Computed values

We ran PBEsol on HSE06 geometries on the carbon-oxygen pair (C_Al–O_i) in α-Al2O3 (charge 0, spin 1/2, about C1 symmetry, nucleus: Al with 6 O at 1.82 to 2.05 Å, 1.82 Å from the atom with the most spin) (remark: this charge is never the stable one) and found that its aluminum-27 nuclear quadrupole coupling eQV_zz/h is -3.79 MHz and its Voronoi atomic spin population ρ is -0.002 electrons.